DFT results

Crystal & System & Method & Remark & Trap energy ET − EV for the +2/+1 transition, with respect to the a-InGaZn4O7 valence band [eV] \\
\hline
an O vacancy with added H near the interface of amorphous HfO2 on amorphous InGaZn4O7 & 0.9 Å into the amorphous InGaZn4O7 from interface 2 & TASK & one site in one model; the glass itself may hold the carrier; the passivant doesn't stay bonded at the defect; a nearby site is lower; a lower state of another sort isn't counted; includes a wider rearrangement of the stack; the same calculation in HSE06 missed its lab check & 2.01 \\
V_O near the a-Al2O3/a-InGaZn4O7 interface & in the amorphous InGaZn4O7, 0.2 Å away from interface 2 & HSE06 hybrid DFT & one site in one model; one charge is only metastable; the glass itself may hold the carrier; a lower structure may be missing; this method missed its lab check & 2.71 \\